First-principles data

compound  symmetry  case  functional  remark  result
CrVS3  P21/m  -  r2SCAN with spin–orbit coupling  -  μ_orb of Cr (spins ∥ b) -0.014 μB; mL(Cr) with the spin axis along [1 0 −0.15] -0.015 μB; mL(V) with the spin axis along [1 0 −0.15] -0.023 μB
monoclinic Mn(NH3)2Cl2  C2/m  -  r2SCAN with spin–orbit coupling  -  mL(Mn) with the spin axis along [1 0 0.03] 0.004 μB; μ_orb of Mn (spins ∥ b) 0.003 μB
monoclinic Mn2TaSe6  C2/m  -  r2SCAN with spin–orbit coupling  -  magnetocrystalline anisotropy constant 0.14 MJ/m³; magnetocrystalline energy 0.085 meV per magnetic atom; μ₀H_a 0.85 T; magnetic hardness parameter 1.03
orthorhombic LaYO3  Imma  -  GW (G0W0 from r2SCAN)  -  theoretical smallest direct gap 5.65 eV; theoretical E_gap with SO coupling 5.65 eV; theoretical Eg^dir (with SOC) 5.65 eV
tetragonal Nb2Ni9Au  P4/mmm  Au-197 Moessbauer spectrometry  r²SCAN  -  electric quadrupole splitting at the gold nucleus -0.16 mm/s; electric field gradient (EFG) Vzz at gold nuclei -1.53 ×10²¹ V/m²; EFG asymmetry (Au) 0.00
monoclinic Tb3ONSe2  C2/m  selenium vacancy (V_Se), 4i, frac. coords. 0.37 0 0.53, growth conditions minimizing the defect's E_form  r2SCAN with HSE06 band edges  further charges may be stable  formation energy at the VBM for charge state +1 -0.45 eV
rhombohedral BaMg3(CO3)4  R32  lanthanum dopant on a barium site (La_Ba), under the most favorable growth conditions for the defect  r2SCAN with HSE06 band edges  further charges may be stable  formation energy at the VBM for charge state +1 -3.10 eV; formation energy at the VBM for charge state 0 1.97 eV; formation energy at the VBM for charge state -1 7.00 eV; formation energy at the VBM for charge state -2 12.91 eV; formation energy at the VBM for charge state -3 19.09 eV
Sr2Pt2Zn15  R-3m  -  r²SCAN  -  electric field gradient (EFG) Vzz at platinum nuclei 2.93 ×10²¹ V/m²; EFG asymmetry (Pt) 0.00
monoclinic AuSbO3  C2/m  iron dopant on an antimony site (Fe_Sb)  r2SCAN with HSE06 band edges  The perfect crystal gains by a distortion that a defect or a carrier set off in another calculation, so it is probably unstable at 0 K, and these numbers are for the undistorted form  trap level Et − Ev (0/-1) 0.23 eV; trap depth Ec − Et (0/-1) 0.29 eV
orthorhombic Ca5TaN4F2  Amm2  -  r²SCAN  -  DOS effective mass md* of the conduction band 1.0 m0; effective density of states for electrons at T = 300 K 2.6e+19 cm⁻³; energy distance to the next-lowest conduction band with the same spin orientation 0.48 eV; hole effective mass 2.1 m0; valence band DOS mass 2.0 m0; valence band effective density of states Nv at 300 K 7.1e+19 cm⁻³
Sr4Zr3TiO12  P-1  Al on Ti's site, in the growth that favours it most  r2SCAN with HSE06 band edges  further charges may be stable  formation energy at the VBM for charge state 0 1.32 eV
hexagonal Ca2AuZn2As3  P63/mmc  Au-197 Moessbauer spectrometry  r²SCAN  -  electric quadrupole splitting at the gold nucleus 5.11 mm/s; electric field gradient (EFG) Vzz at gold nuclei 48.2 ×10²¹ V/m²; EFG asymmetry (Au) 0.00